Calculated properties

KCd2AcF8 in I-4m2; DFT-r2SCAN; electron effective mass m* 0.53 m_e
C12H8Br2N2O2Os in Pc; r2SCAN+rVV10; c-axis hole effective mass 1.8 m_e; effective mass of holes in the b direction 7.0 m_e